DFT results

PBEsol run on SnZnRb₂Te₄ (I4̄2m, No. 121) finished: bulk modulus B_0 = 19 GPa
MACE-MPA-0 (machine-learned potential) run on Sn₂NiLaGe (I4mm, No. 107) finished: bulk modulus B_0 = 69 GPa
HSE06 run on La2NiCu (Amm2) finished: bulk modulus B_0 = 46 GPa
MACE-MPA-0 (machine-learned potential) run on Ru₃WTa₄ (P4/mmm, No. 123) finished: bulk modulus B_0 = 239 GPa
PET-MAD-S 1.6 (machine-learned potential) run on SnIn₂Cu₂ (P3̄m1, No. 164) finished: bulk modulus B_0 = 69 GPa
PBEsol run on calcium pyrovanadate (Ca₂V₂O₇) (C2/m, No. 12) finished: bulk modulus B_0 = 78 GPa
PBEsol run on PbZnCd2Se2Te2 (Cm) finished: bulk modulus B_0 = 37 GPa
PBEsol run on HfBi₂CaO₆ (R3, No. 146) finished: bulk modulus B_0 = 93 GPa